Computed values

compound & space group & case & method & remark & result \\
\hline
NbWSi3C5 & P3m1 & P atom occupying a C lattice site (site 4 of 5), site fraction 1/20 & DFT (PBEsol) & - & density of states within about 0.4 eV of the Fermi level 0.346 states/eV per atom \\
TiPdTe4 & P-3m1 & neutral Te-on-Pd antisite, 24-atom cell, from the pure elements & PET-OMat-S (machine-learned potential) & doubtful: it includes the strain energy of another functional's geometry & formation energy 1.72 eV \\
Pd2B & Pnnm & - & r²SCAN+SOC & - & density of states within about 0.2 eV of the Fermi level 0.264 states/eV per atom \\
TiVO3 & R3c & Mg atom occupying a vanadium lattice site, site fraction 1/8 & r2SCAN meta-GGA & - & net spin moment of the cell 3.001 μB; largest spin moment on one atom 2.159 μB \\
W3Si5C8 & Pm & - & BEEF-vdW & - & density of states within about 0.4 eV of the Fermi level 0.359 states/eV per atom \\
KRbSn2O3 & R-3m & - & HSE06 hybrid DFT & - & volume 22.7 Å³/atom \\
Hg3ZnSe2Te2 & R3m & (11-20) facet, film thickness 6.6 Å & AM05 & - & electron affinity 3.96 eV \\
ScCoBN & P4/nmm & neutral Co-on-Sc antisite, calculated in a cell of 32 atoms & HSE06 hybrid DFT & - & density of states within about 0.4 eV of the Fermi level 0.173 states/eV per atom; spin polarisation near the Fermi level 23.39 %; largest spin moment on one atom 2.179 μB \\